First-principles data

compound & space group & system & experimental value & functional & result \\
\hline
Ag3 Cs3 Sb2 & R-3m, no. 166 & - & - & r2SCAN+rVV10 & calculated density 5.54 g cm⁻³; signed distance to the hull of all other phases (positive above) -13 meV/atom; cohesive energy per atom 2.60 eV/atom \\
Na1 O4 Rh2 & Pmmn, no. 59 & - & - & r2SCAN meta-GGA & largest local moment 0.21 μ_B; spontaneous magnetization 0.00 T; absolute spin polarisation at the Fermi level 0.00 %; energy by which FM order is favored over the best competing order -8 meV per magnetic atom \\
Ag1 Cs1 Hf1 S1 Se2 & P21/m, no. 11 & - & - & r2SCAN meta-GGA & clamped-ion permittivity ε∞ computed with the r2SCAN functional 6.27 \\
Mg2 O12 Te3 Zn1 & C2/m, no. 12 & - & - & HSE06 hybrid DFT & net spin moment 0.00 Bohr magnetons per atom \\
Cs1 Hf5 N8 Zr2 & R-3m, no. 166 & - & - & r2SCAN meta-GGA & calculated bandgap energy 0.00 eV \\
As1 In1 O4 & Pnma, no. 62 & - & As1 In1 O4 (phase not stated): formation enthalpy -233.8 kcal/mol (298 K) & r2SCAN+rVV10 & E_f -1.64 eV/atom \\
Ni5Ir2Zn & P4/mmm & (110) surface & - & r2SCAN meta-GGA & surface formation energy 2.40 J/m^2 \\
B5 C1 K1 & P31, no. 144 & - & - & r2SCAN meta-GGA & clamped-ion permittivity ε∞ computed with the r2SCAN functional 5.77 \\
Au2 Cu6 Pd4 Y1(011) surface & Cm, no. 8 & - & - & r2SCAN meta-GGA & surface formation energy 1.44 J/m^2 \\
La1 N3 Zr2(01-13) surface & P-3m1, no. 164 & - & - & r2SCAN meta-GGA & work function φ 2.12 eV \\
Al1 Cu1 S6 Zn4(10-1) surface & C2, no. 5 & - & - & the study of adsorption in HSE06 (starting from r2SCAN's structures) & HSE06 adsorption energy of CO -0.62 eV \\
Ag3 Ga4 O8 & R-3m, no. 166 & - & - & r2SCAN meta-GGA & E_f -1.40 eV/atom \\
Ag1 Ca2 I1 O6 & Pnnm, no. 58 & - & - & HSE06 hybrid DFT & E_f -1.50 eV/atom \\
Al2 O9 Rh4 & P-3c1, no. 165 & - & - & HSE06 hybrid DFT & E_f -1.60 eV/atom \\
Ga1 O6 Sn1 Ta1 & P42nm, no. 102 & - & - & HSE06 with spin-orbit coupling where it matters, at 300 K & conduction-band DOS effective mass from HSE06 0.72 m0 \\
Ca1 Hf1 La1 O6 Sc1(100) surface & Pc, no. 7 & - & - & r2SCAN meta-GGA & surface formation energy 1.37 J/m^2 \\